| crystal | symmetry | case | theory | result |
|---|---|---|---|---|
| LaScAl2O6 | Imm2 | neutral La vacancy, 40-atom cell | DFT (PBE) | total magnetization of the cell 2.982 μB; maximum site-projected spin moment 0.591 μB |
| Mg5In2 | C2/m | Ga substituting for In (site 2 of 2), 12.5% Ga | DFT (PBE) | a 16.03 Å; b-axis lattice constant 6.190 Å; c-axis length 7.361 Å; doped-site bond distance d_avg, averaged over the 10 nearest neighbours 2.970 Å; relative change in volume per atom -1.447 % |